{"compound": "BaLaMn2S5", "space_group": "P4/mmm", "system": "neutral S-on-Mn antisite, 36-atom cell", "method": "PBEsol+DMFT", "remark": "not the ground state", "max. long-lived d moment (PM state) [μ_B]": 4.086, "largest equal-time local magnetic moment of any d shell [μ_B]": 4.185}
{"compound": "triclinic AuGaTe3", "space_group": "#2", "system": "(010) slab, 6.4 Å slab", "method": "HSE06 hybrid DFT", "remark": "doubtful: it includes the strain energy of another functional's geometry", "surface formation energy [J/m²]": 0.09}
{"compound": "Fe4CoSi", "system": "(101) film, about 11 Å thick (on the ordered crystal's own axes), with Os for the outermost Fe", "method": "AM05", "net spin moment [Bohr magnetons per atom]": 1.14}
{"compound": "triclinic PdSe6I2", "space_group": "#2", "system": "atomically thin sheet, layer count 1", "method": "HSE06+D3", "theoretical lowest direct bandgap [eV]": 2.277}
{"compound": "Ba2MgMoO6", "space_group": "Fm-3m", "method": "PET-MAD-S 1.6 (machine-learned potential)", "bulk modulus [GPa]": 128}
{"compound": "tetragonal La5Ag4Al", "space_group": "#123", "method": "r2SCAN meta-GGA", "average DOS within approximately ±0.2 eV of the Fermi level [states/eV per atom]": 0.834}
{"compound": "orthorhombic Ca3MgLa2Pt4", "space_group": "#21", "method": "revTPSS", "average DOS within approximately ±0.4 eV of the Fermi level [states/eV per atom]": 0.582}
{"compound": "In7P4As2Sb", "space_group": "Cm", "system": "S substituting for P (site 3 of 4), 1 in 12", "method": "DFT (PBEsol)", "theoretical occupied-unoccupied gap [eV]": 0.000}
{"compound": "SrCu2Sn", "space_group": "R-3m", "method": "r2SCAN-L", "average DOS within approximately ±0.2 eV of the Fermi level [states/eV per atom]": 0.293, "mean Fermi velocity ⟨vF⟩ [10⁵ m/s]": 7.244}
{"compound": "L12 MnPt3", "space_group": "Pm-3m", "system": "Pd substituting for Pt, 1 in 24", "method": "HSE06 hybrid DFT", "substitutional energy [eV]": 0.12}
{"compound": "monoclinic KAuI4", "space_group": "#14", "system": "(001) slab, 6.8 Å slab", "method": "HISS", "ionization energy [eV]": 6.49}
{"compound": "ScCoP", "space_group": "P31m", "method": "DFT (PBEsol)", "average DOS within approximately ±0.4 eV of the Fermi level [states/eV per atom]": 0.632, "spin polarisation in the vicinity of the Fermi level [%]": 2.51, "highest spin magnetic moment among all atomic sites [μ_B]": 0.297}